cesium beryllium vanadium sulfide (CsBeVS3) (space group P2_1/m, No. 11)
functional: r2SCAN meta-GGA
V/N: 23.0 Å3/atom